diniobium nitride (No. 164) / r2SCAN / net spin moment: 0.00 Bohr magnetons per atom
Cu2CoMnS4 (I-42m) / r2SCAN / net spin moment: 0.00 Bohr magnetons per atom
NaGe3P3 (Pmc21) / PBE / net spin moment: 0.00 Bohr magnetons per atom
KCuVS3 (Cmcm) / r2SCAN / net spin moment: 0.18 Bohr magnetons per atom
Cu3 Li1 S2 (No. 12) / r²SCAN+rVV10 / net spin moment: 0.00 Bohr magnetons per atom
Cs1 K1 Kr4 Te1 (No. 187) / r2SCAN / net spin moment: 0.00 Bohr magnetons per atom
lanthanum borate (No. 62) / r2SCAN / net spin moment: 0.00 Bohr magnetons per atom
monoclinic gadolinium oxide / PBE / net spin moment: 0.00 Bohr magnetons per atom